First-principles data

* argutite (GeO2), N(O)–Vac(O) complex, charge 0, spin 1/2, about C2v symmetry, nucleus: Ge with 1 N at 1.88 Å and 5 O at 1.90 to 1.98 Å, 6.25 Å from the atom with the most spin: PBEsol on HSE06 geometries (remark: this charge is never the stable one; the isotropic part lacks core polarization) isotropic hyperfine coupling A_iso of the ⁷³Ge nucleus -66.7 MHz, uniaxial part (A∥ − A_iso)/2 of the Ge-73 hyperfine tensor -1.23 MHz
* amorphous oxide with a metal composition of In:Ga:Zn = 3:1:1, O atom (bonded to 3 In; 3.30 Å from the defect) at an O vacancy (charge +2; the missing O was bonded to 4 In; nearest metals In at 2.2 Å, In at 2.5 Å, In at 2.6 Å, In at 2.7 Å and In at 3.1 Å): r²SCAN (remark: not checked against measurements; a learned potential made the glass; without the cell's charged background, about 0.2 eV higher per unit of positive charge; with the core hole its sign may differ) initial-state oxygen 1s core-electron binding energy minus its mean value in the film without defects 0.06 eV, initial-state O 1s core-level binding energy shift relative to the same atom in the defect-free structure 0.21 eV
* the reaction cyclo[CH(SiH2)CHCHCHCH]* → cyclo[CH(SiH)CHCHCHCH]* + H* on Si/Ti-terminated C54-TiSi2(131) (axes a < b < c): r2SCAN+rVV10//rev-vdW-DF2 (remark: not checked against measurements; an adsorbate has partly split) surface reaction energy ΔE, each adsorbate in its own cell -0.16 eV
* Al7ScN8 (space group Cm), K(Sc) defect, ordered alloy, under the most favorable growth conditions for the defect, Δμ_K = 0 eV and Δμ_Sc = -3.33 eV relative to the elemental phases: r2SCAN with HSE06 band edges + a polaron self-interaction correction (remark: the host itself is unstable; the chemical potentials are unsure; not converged with the cell's size; not checked against measurements) defect formation energy of the -1 charge state for EF at the valence band edge 8.05 eV, midgap formation energy 5.38 eV
* Ge-H cleavage, GeH2(SiH3)-H cluster for SiGe, HF2⁻ with NH4⁺, aqueous, with 3 extra waters treated explicitly, 1 mol L⁻¹ preassembled etchant, direct pathway involving no adduct: LC-ωPBE-D3(BJ)/SMD//B3LYP-D4 (remark: this method missed its lab check; the change with temperature is unreliable; ωB97M-V's barriers for Ge and SiGe are far above those from measured etch rates) log10 of the pseudo-first-order Eyring rate constant per bond in s⁻¹ at 80 °C and 1 mol/L preassociated etchant -8.5
* ScF3(100) surface at its five-coordinated site, reaction Sc* + 3 F* + CH3SH(g) → Sc vacancy + ScF2(SCH3)(g) + HF(g) at a top Sc atom (originally bonded to 5 F), 1.62 nm² surface cell: HSE06-D3(BJ)//r2SCAN+rVV10 (remark: r2SCAN+rVV10 missed its lab check on which materials etch; includes a rearrangement of the surface; the vacancy's form may be peculiar to r2SCAN+rVV10) ΔE_rxn per atom removed (overall reaction) 6.68 eV
* amorphous indium-zinc oxide (1:3 In:Zn), O atom (bonded to 2 In and 2 Zn at 1.93 to 2.24 Å), pristine structure from quench run 6: r2SCAN with semicore states (remark: such values missed their lab check; a learned potential made the glass) NQCC C_Q for ¹⁷O 1.07 MHz
* wurtzite BeO (space group P63mc), B on Be's site next to B on Be's site, charge 0, atom: B with 3 O at 1.51 to 1.69 Å and 1 B at 1.73 Å, part of the defect: r2SCAN ΔSCF (remark: such values missed their lab check, which had only other elements) B 1s binding energy minus that of boron substituting for beryllium in charge state +1 -2.89 eV, initial-state contribution to the B 1s core-level shift relative to substitutional B on the Be site in charge state +1 -2.35 eV, final-state contribution to the B 1s core-level shift relative to B on the Be site in charge state +1 -0.54 eV
* Si-doped layered hexagonal Al0.75Sc0.25N with charge-compensating cation vacancies (Si on 6.25%, vacancies on 2.08% of cation sites), layers held flat, in-plane lattice fixed to that of wurtzite (0001) at 0% biaxial strain, one Al32Sc12Si3N48 special quasirandom structure: r2SCAN+rVV10 cell volume divided by the number of cation sites 20.09 Å3, axial ratio 1.400, average biaxial film stress σf (compressive negative) -24.6 GPa
* amorphous In-Zn oxide (In:Zn = 1:2), Zn atom (neighbours O at 1.95, 1.97 and 2.04 Å; H at 1.71 Å; nearest metal Zn at 2.89 Å; 1.71 Å from the defect) at an O vacancy holding one H (charge -1; as H on metal; the missing O was bonded to 2 In and 2 Zn; nearest metals Zn at 1.9 Å, In at 2.1 Å, In at 2.3 Å, Zn at 2.7 Å and Zn at 3.2 Å): r2SCAN ΔSCF (remark: not checked against measurements; a learned potential made the glass; it may ionize in a larger cell; metals trap two of the electrons, and in HSE06 such forms are almost never as stable as charge +1; without the cell's charged background, about 0.2 eV higher per unit of positive charge) Zn 2p core-level binding energy shift relative to the Zn average in the defect-free film 0.45 eV
* bare m-HfO2(-111) surface, Cl atom (bonded to Cl) of intact adsorbed Cl2, surface concentration Γ = 0.76 nm⁻²: PBEsol ΔSCF on r2SCAN+rVV10 geometries (remark: not checked against measurements; at best metastable, as a reacted form is lower; less sure, as electrons probably drifted into a level that the hole pulls down) BE(Cl 2p3/2) − BE(Cl 2p3/2, Cl bonded to Cl in Cl2 gas) -2.74 eV
* hydroxylated β-Ga2O3 substrate, (010) face, OH site density 5.8 nm^-2 (terminal) and 5.8 nm^-2 (bridging), reaction OH* + N2H4 → NHNH2* + H2O (surface group's replacement), 1.37 nm² surface cell: transition-state theory on r2SCAN+rVV10 (remark: not checked against measurements; the barrier may be largely the molecule's release from another site; the products lie above the transition state) log10 of the gas-surface reaction rate in s⁻¹ per free site at a reactant gas pressure of 1 Torr and 400 °C 3.9, base-10 logarithm of the rate constant (s⁻¹) at 100 °C, with the adsorbed state as the initial state -1.3, base-10 logarithm of the rate constant (s⁻¹) at 200 °C, with the adsorbed state as the initial state 1.6, base-10 logarithm of the rate constant (s⁻¹) at 300 °C, with the adsorbed state as the initial state 3.5, base-10 logarithm of the rate constant (s⁻¹) at 400 °C, with the adsorbed state as the initial state 4.9